Simulation summary

cubic antiperovskite OPbSr3 | PBE+D3(BJ) (remark: doubtful) | polycrystalline shear modulus in the Voigt-Reuss-Hill approximation: 38.02 GPa | aggregate Young's modulus Y (VRH): 89.85 GPa | second-order elastic constant C11: 91.27 GPa | second-order elastic constant C12: 24.91 GPa | second-order elastic constant C44: 41.64 GPa | isotropic Poisson ratio (VRH): 0.182
Zr2SnGeO8 [P2/m] | SevenNet-l3i5 (machine-learned potential) | polycrystalline shear modulus in the Voigt-Reuss-Hill approximation: 87.22 GPa | aggregate Young's modulus Y (VRH): 227.3 GPa | largest normal-mode wavenumber at the simulation cell's Brillouin-zone center: 731.7 cm⁻¹ | ΔE_mix vs. P2/m Sn3GeO8 and P2/m Zr3GeO8: 4.991 meV per atom
orthorhombic Ge3Si2Sn [Cmc2_1, #36] | PBE | polycrystalline shear modulus in the Voigt-Reuss-Hill approximation: 45.26 GPa | aggregate Young's modulus Y (VRH): 109.7 GPa | largest normal-mode wavenumber at the simulation cell's Brillouin-zone center: 388.5 cm⁻¹ | ΔE_mix vs. P63mc SiGe and P63mc SnGe: 11.07 meV per atom | isotropic Poisson ratio (VRH): 0.212 | HV (empirical estimate): 6.834 GPa
monoclinic CdCl6Ti [C2, #5] | PET-MAD-S 1.6+D3(BJ) (machine-learned potential) | polycrystalline shear modulus in the Voigt-Reuss-Hill approximation: 7.91 GPa | aggregate Young's modulus Y (VRH): 20.24 GPa | isotropic Poisson ratio (VRH): 0.279
orthorhombic CoGePt2Si2Ti3 [Amm2, #38] | PET-OMat-S (machine-learned potential) | polycrystalline shear modulus in the Voigt-Reuss-Hill approximation: 78.45 GPa | aggregate Young's modulus Y (VRH): 204.6 GPa | largest normal-mode wavenumber at the simulation cell's Brillouin-zone center: 411.1 cm⁻¹ | ΔE_mix vs. P31m Ti3Co3GeSi2 and P31m Ti3Pt3GeSi2: -11.58 meV per atom | isotropic Poisson ratio (VRH): 0.304 | polycrystalline P-wave velocity: 5.544 km s⁻¹
cubic BaO6RuSrZr [F-43m, #216] | MACE-MPA-0 (machine-learned potential) | polycrystalline shear modulus in the Voigt-Reuss-Hill approximation: 76.28 GPa | aggregate Young's modulus Y (VRH): 197.8 GPa | largest normal-mode wavenumber at the simulation cell's Brillouin-zone center: 753.1 cm⁻¹ | ΔE_mix vs. I4/m Sr2ZrRuO6 and I4/m Ba2ZrRuO6: 10.05 meV per atom | isotropic Poisson ratio (VRH): 0.296 | polycrystalline P-wave velocity: 6.567 km s⁻¹
rhombohedral GaInO3 [R3c, #161] | SevenNet-0 (machine-learned potential) | polycrystalline shear modulus in the Voigt-Reuss-Hill approximation: 59.21 GPa | aggregate Young's modulus Y (VRH): 157.3 GPa | second-order elastic constant C11: 277.9 GPa | second-order elastic constant C12: 140.9 GPa | second-order elastic constant C13: 92.75 GPa | second-order elastic constant C33: 200.3 GPa
orthorhombic CoCuNi5Pt [I2_12_12_1, #24] | EAM (force field) | polycrystalline shear modulus in the Voigt-Reuss-Hill approximation: 73.22 GPa | aggregate Young's modulus Y (VRH): 194.6 GPa | largest normal-mode wavenumber at the simulation cell's Brillouin-zone center: 306.3 cm⁻¹ | ΔE_mix vs. P4/mmm PtCoNi6 and P4/mmm PtCoCu6: 3.853 meV per atom | isotropic Poisson ratio (VRH): 0.329 | polycrystalline P-wave velocity: 5.046 km s⁻¹
Si3Ge5 [P-43m] | GFN1-xTB (tight binding) | polycrystalline shear modulus in the Voigt-Reuss-Hill approximation: 37.82 GPa | aggregate Young's modulus Y (VRH): 96.95 GPa | enthalpy of mixing ΔH_mix with respect to pure Fd-3m silicon and Fd-3m germanium: -46.91 meV per atom | isotropic Poisson ratio (VRH): 0.282 | HV (empirical estimate): 5.711 GPa | polycrystalline P-wave velocity: 5.603 km s⁻¹
Al3GaAs3Sb [Pm] | PET-MAD-S 1.6 (machine-learned potential) | polycrystalline shear modulus in the Voigt-Reuss-Hill approximation: 36.69 GPa | aggregate Young's modulus Y (VRH): 92.05 GPa | largest normal-mode wavenumber at the simulation cell's Brillouin-zone center: 365.2 cm⁻¹ | ΔE_mix vs. Pmm2 Al4As3Sb and Pmm2 Ga4As3Sb: 1.524 meV per atom | isotropic Poisson ratio (VRH): 0.255 | HV (empirical estimate): 5.540 GPa
Ti2VMoSi8 [C222] | PET-OMat-S (machine-learned potential) | polycrystalline shear modulus in the Voigt-Reuss-Hill approximation: 123.7 GPa | aggregate Young's modulus Y (VRH): 297.3 GPa | largest normal-mode wavenumber at the simulation cell's Brillouin-zone center: 452.0 cm⁻¹ | ΔE_mix vs. F222 TiMoSi4 and F222 TiVSi4: -2.123 meV per atom | isotropic Poisson ratio (VRH): 0.202 | polycrystalline P-wave velocity: 8.357 km s⁻¹
orthorhombic ordered InAs0.125P0.125Sb0.75 [Imm2, #44] | SevenNet-l3i5 (machine-learned potential) | polycrystalline shear modulus in the Voigt-Reuss-Hill approximation: 14.82 GPa | aggregate Young's modulus Y (VRH): 39.68 GPa | largest normal-mode wavenumber at the simulation cell's Brillouin-zone center: 269.3 cm⁻¹ | ΔE_mix vs. Amm2 In4AsSb3 and Amm2 In4PSb3: -1.300 meV per atom | isotropic Poisson ratio (VRH): 0.339 | HV (empirical estimate): 2.238 GPa